DFT results

An N atom (in CH5AlN; bonded to 2 H and Al; accepting 3 H bonds from N) of the adsorbed product of the step N-AlMe2* + NH3 → N-AlMe(NH2)* + CH4 (earlier: AlMe3 monomer binds at N-H and loses Me as CH4) on β-Si3N4(0001) termination carrying 6.0 NH2 + 6.0 NH per nm² (surface coverage 0.67 nm⁻²) was studied in r2SCAN+rVV10 (remark: the product may have lower forms), where its N–H bond length equals 1.02 Å, its N–Al bond length equals 1.87 Å, its smallest hydrogen–acceptor separation in hydrogen bonds donated to this atom by nitrogen equals 1.93 Å and its perpendicular height above the outermost heavy atom of the adsorbate-free substrate equals 0.8 Å.
A surface N atom (bonded to 2 H and Al; accepting 2 H bonds from N, donating an H bond to N; level with the surface's top heavy atom; one of 6 alike) of (10-10) surface of AlN with one NH2 group bound to each outermost aluminum atom and one hydrogen atom to each outermost nitrogen atom was studied in r2SCAN+rVV10, where its N–H bond length equals 1.01 Å, its N–Al bond length equals 1.83 Å, its smallest hydrogen–acceptor separation in hydrogen bonds donated to this atom by nitrogen equals 2.23 Å and its H···N distance as donor D in D–H···N equals 2.24 Å.
An N atom (bonded to H and 2 C, and to Al of the surface) of intact adsorbed HNEt2 on amorphous Al2O3 with 7.2 OH groups/nm² (surface coverage 0.90 nm⁻²) was studied in r2SCAN+rVV10 (remark: one small patch, and a learned potential made the glass; the surface is metastable, as it has a lower form), where its N–H bond length equals 1.02 Å, its minimum N–C bond length equals 1.49 Å, its longest N–C bond length equals 1.50 Å, its adsorbate–surface N–Al bond length equals 2.08 Å and its perpendicular height above the outermost heavy atom of the adsorbate-free substrate equals 0.1 Å.
Within r2SCAN+rVV10, an N atom (in a molecule with no bond to the surface; bonded to 2 H and C; accepting an H bond from O, donating an H bond to O) of intact adsorbed BuNH2 on low-cristobalite SiO2 (101) facet terminated by single silanols at 4.9/nm² (surface coverage 0.61 nm⁻²) is found to have a N–H bond length of 1.02 Å, a N–C bond length of 1.48 Å, a H···A hydrogen-bond length (accepted from O) of 1.50 Å, a H···O distance as donor D in D–H···O of 2.24 Å and a perpendicular height above the outermost heavy atom of the adsorbate-free substrate of 1.4 Å.